Crystal  Symmetry  Functional  Volume [Å³/atom]
Mg3FeO4  Pm-3m  r²SCAN+U  9.6
Nd(OH)2F  P2_1/m  r²SCAN+rVV10  10.5
MnGaGe  P4/nmm  DFT-r2SCAN  16.2
ordered Ge0.5Si0.5O2  I-4  DFT-r2SCAN  15.3